First-principles data

## Ta (No. 229), interstitial S (Sᵢ) diffusion
DFT-r2SCAN results
remark: not checked against measurements
activation barrier for 3D migration neglecting zero-point vibrational energy: 1.20 eV
ZPE-corrected migration barrier for 3D diffusion: 1.18 eV

## IrSi (No. 62), interstitial He (Heᵢ) diffusion, on the way He takes a site of Si and pushes that atom out
RPBE on rescaled r2SCAN geometries results
remark: not checked against measurements; one hop wasn't confirmed by a DFT saddle, so a barrier may be higher
activation barrier for 3D migration neglecting zero-point vibrational energy: 1.47 eV
3D diffusion barrier with r2SCAN zero-point correction: 1.40 eV